formula & symmetry & theory & vibrational free energy F_vib at T = 50 K [meV/atom] & vibrational free energy F_vib at T = 100 K [meV/atom] & vibrational free energy F_vib at T = 200 K [meV/atom] & vibrational free energy F_vib at T = 298 K [meV/atom] & vibrational free energy F_vib at T = 600 K [meV/atom] & vibrational free energy F_vib at T = 1000 K [meV/atom] \\
\hline
Ca2MnAs2 & Cmc21 & DFT (r2SCAN) & 29 & 25 & 6 & -24 & -161 & -401 \\